Calculated properties

TiSiC<sub>2</sub> (space group P3m1), +3% biaxial strain in the (0001) plane by PBEsol0 => calculated bandgap 2.15 eV
La5YO9 (space group P3m1), +6.75% shear strain between [0001] and [1-100] by SevenNet-0 (machine-learned potential) => elastic strain energy 11.63 meV atom⁻¹, shear stress τ 3.433 GPa